First-principles data

Ba3Mn2As2Te2 in Pnma
functional: r²SCAN+rVV10
calculated density: 5.45 g cm⁻³
decomposition energy ΔEd (compound minus competing phases): 216 meV per atom
cohesive energy per atom: 4.03 eV/atom